According to HSE06 hybrid DFT, Y on Al's site next to Zr on Al's site in wurtzite AlN [P63mc] (charge 0, spin 1/2, about Cs symmetry, nucleus: Al with 4 N at 1.86 to 1.90 Å, 3.21 Å from the atom with the most spin, mean of 2 alike) (remark: the isotropic part lacks core polarization) has a ²⁷Al principal hyperfine constant Aii (smallest in magnitude) of 14.1 MHz, an intermediate-magnitude principal value of the ²⁷Al hyperfine tensor of 14.7 MHz and a largest-magnitude principal value of the ²⁷Al hyperfine tensor of 18.0 MHz. According to HSE06 hybrid DFT, the (F_O + Hf_Al) complex in corundum (alumina) (charge +1, spin 1/2, about C1 symmetry, nucleus: Al with 5 O at 1.77 to 2.03 Å, 2.8 Å from the atom with the most spin) (remark: the isotropic part lacks core polarization) has a ²⁷Al principal hyperfine constant Aii (smallest in magnitude) of 137 MHz, an intermediate-magnitude principal value of the ²⁷Al hyperfine tensor of 137 MHz and a largest-magnitude principal value of the ²⁷Al hyperfine tensor of 179 MHz.